When the electron-induced loss of a singly charged hydrogen cation from gas-phase WHF leaving neutral WF and 2 free electrons is calculated with PBE0-D3(BJ)//ωB97X-D3(BJ) (remark: not checked against measurements), the thermochemical threshold Eth(0 K) is 16.63 eV.

When a neutral missing silicon atom in titanium disilicide [Fddd, no. 70] (Δμi ≤ 0 and vacancy E_f ≥ 0 as the only bounds on the rich limits, no limits from other compounds) is calculated with PBEsol on r2SCAN geometries (remark: not checked against measurements), the defect formation energy (Ti-rich) is 1.91 eV and the defect formation energy (Si-rich) is 2.91 eV.

We ran HSE06-D3(BJ)//r2SCAN+rVV10 on the reaction La* + 3 Cl* + 2 Hacac(g) → La vacancy + LaCl(acac)2(g) + 2 HCl(g) at a top La atom (originally bonded to 8 Cl) on (10-10) surface of LaCl3 (lateral cell area of 1.96 nm²) (remark: r2SCAN+rVV10 missed its lab check on which materials etch) and found that its overall reaction energy, normalized per atom removed is 4.27 eV.

When an O atom (in Cl2MoO2; bonded to Mo, and to Si of the surface) of reacted MoO2Cl2 (turned into Cl3MoO2 (with Cl from the slab, on Si)) on Si(100)-(2×1) with the dangling bond of every dimer atom saturated by one Cl (0.85 nm⁻² coverage) is calculated with PBEsol ΔSCF on r2SCAN+rVV10 geometries (remark: not checked against measurements; other products may be lower; less sure, as electrons probably drifted into a level that the hole pulls down), the ΔBE(O 1s) vs. O bonded to Mo in MoO2Cl2(g) is -1.86 eV.

We ran RPBE//rev-vdW-DF2 on the RhH(PF3)2* + H* → Rh(PF3)2* + H2* step on the (110) surface of RhAl with mixed Al/Rh termination (remark: this method puts whole depositions too far uphill) and found that its reaction energy at infinite separation of the adsorbed species is 0.21 eV.

When the initial uptake of bis(ethylcyclopentadienyl)ruthenium after the inhibitor aniline (100 Pa; a layer with a one-molecule gap in each cell wherever it stays) on bare W(110) versus methylated amorphous SiO2 (a model of SiOCH), with 2.8 Si-CH3 and 1.4 OH per nm² (precursor at 10 Pa) is calculated with transition-state theory on rev-vdW-DF2//r2SCAN+rVV10 (no better than guessing on published processes) (remark: this method missed its lab check on sticking probabilities; first steps on ideal surfaces, not a film's selectivity; one patch of a glass that a learned potential made; the slab may have a lower form; this approach missed its lab check on selectivity; uptake on SiOCH is rough; uptake on W(110) may be too high), the log10 of the ratio of the uptake rate on W(110) to that on SiOCH at 250 °C is 17.8 and the log10 of the ratio of the uptake rate on W(110) to that on SiOCH at 350 °C is 15.0.

We ran LAK on r2SCAN geometries on an O atom (bonded to 1 In and 2 Ga at 1.83 to 2.35 Å) in amorphous In-Ga-Zn-O (In:Ga:Zn = 1:3:2) (pristine structure from quench run 4) (remark: such values missed their lab check; a learned potential made the glass) and found that its C_Q (e²qQ/h) of ¹⁷O is 4.73 MHz.

We ran ωB97M-V//ωB97X-D3(BJ) on gaseous Ru(OH)2 (name: dihydroxoruthenium) and found that its GS spin multiplicity is 5.

When MoOF4 adsorbed on a full inhibitor layer of butanethiol (bound by BuSH → C4H9S* + ½ H2; 5.9 per nm²), less one molecule per cell, on bare molybdenum(110) (lateral cell area: 1.54 nm²) is calculated with r2SCAN+rVV10 (remark: it binds more strongly between the inhibitors; the adsorbed precursor is ionized, so this holds only at about one per cell), the nearest-neighbor distance from the molecule's F to inhibitor H is 2.19 Å, the precursor Mo height relative to the top of the undisturbed layer (highest heavy atom) is 0.7 Å and the q_Bader of the adsorbed molecule is -0.79 e.

We ran B2GP-PLYP-D3(BJ)//ωB97X-D3(BJ) on I-atom loss on electron ionization of gaseous VI4 (products: VI3⁺ + I + 2 e⁻) (remark: not checked against measurements; includes a large, rough spin-orbit shift; spin-contaminated) and found that its thermochemical threshold Eth(0 K) is 10.36 eV.

When an O atom (bonded to 1 In and 3 Zn; 2.87 Å from the defect) at an O vacancy holding one H (charge -1; as H on metal; the missing O was bonded to 3 In and 1 Zn; nearest metals In at 1.7 Å, Zn at 2.0 Å, Zn at 2.2 Å, Zn at 2.7 Å and Zn at 3.0 Å) in non-crystalline In-Zn oxide of metal composition In:Zn = 1:3 is calculated with LAK on r2SCAN geometries (remark: such values missed their lab check; a learned potential made the glass; it may ionize in a larger cell; metals trap two of the electrons, and in HSE06 such forms are almost never as stable as charge +1), the C_Q (e²qQ/h) of ¹⁷O is 0.82 MHz.

We ran ωB97M-V/SMD//B3LYP-D4 on aqueous Si-O scission with NH3 as the etching species (Si(OH)F2-OSiH3 cluster for SiO2) (explicit solvation by 3 further H2O, 1 mol dm⁻³ etchant, by an associative mechanism) (remark: this method missed its lab check) and found that its Eel(INT3, adduct) − Eel(separated reactants) is -38.9 kJ/mol, its electronic energy of TS4 (Si–O bond cleavage) relative to the separated reactants is -30.5 kJ/mol and its E_elec(PC) rel. to isolated reactants is -58.4 kJ/mol.